Computed values

When La₄Sn₂As in I-42d is calculated with r2SCAN meta-GGA, the electronic density of states at the Fermi level N(E_F) is 0.76 per eV per atom. We ran HSE06 hybrid DFT on CdSiAs₂ (cadmium silicon arsenide) in P-4m2 and found that its calculated min. direct gap is 0.25 eV, its calculated SOC-corrected band gap is 0.15 eV and its calculated spin-orbit-corrected direct band-gap energy is 0.15 eV. Measurements on CdSiAs2 (chalcopyrite, I-42d) find a band gap of 1.55 eV and a band gap of 1.55 eV (298 K, direct). When Sr₂Ag₃Zn₄Ga in P-4m2 is calculated with r2SCAN meta-GGA, the number of electrons in occupied 4p states per Ga atom is 3.3 and the occupied Ga 4p band centre relative to E_F is -2.35 eV. We ran r2SCAN meta-GGA on Er2YbS4 in Pnma and found that its average QTAIM atomic volume of Er is 14.8 Å^3, its average QTAIM atomic volume of Yb is 16.0 Å^3 and its average QTAIM atomic volume of S is 28.2 Å^3. We ran r2SCAN meta-GGA on BaAg₂Ga₆ in Immm and found that its Drude plasma frequency is 4.39 eV, its √⟨v_F²⟩ is 7.23 ×10⁵ m/s, its resistivity–mean free path product (ρλ) is 19.8 ×10⁻¹⁶ Ω m², its ω_p,min is 3.77 eV, its largest principal plasma frequency is 4.76 eV and its resistivity–mean free path product along the best axis is 16.0 ×10⁻¹⁶ Ω m². We ran HSE06 hybrid DFT on Np₂AsSe in P4/mmm and found that its calculated electronic band gap is 0.00 eV. We ran r2SCAN meta-GGA on Na₂TaVSe₄ in P-6m2 and found that its volume per atom is 20.2 Å^3/atom. When Rb₃MnCl₆ in P2₁/c is calculated with HSE06 hybrid DFT, the maximum magnitude of the atomic-sphere moment μ(Mn) is 3.75 μB. When BaNi₂In₂ in P4/nmm is calculated with r2SCAN meta-GGA, the volume per atom is 22.4 Å^3/atom. We ran r2SCAN meta-GGA on AgC₃O₅N₅ in P2₁/c and found that its G-modulus is 6.7 GPa, its tensile modulus is 16.9 GPa, its Poisson's ratio (μ) is 0.27, its density is 2.73 g/cc, its modulus of hydrostatic compression is 8.2 GPa and its elastic anisotropy (universal index) is 4.1. When Cs₂NaMoF₆ in Fm-3m is calculated with r2SCAN+U, the energy above the convex hull is 0.0 meV/atom and the density is 4.78 g/cc. We ran r2SCAN+rVV10 on NaSr2PuTe4 in P2/m and found that its formation energy is -1.67 eV atom⁻¹.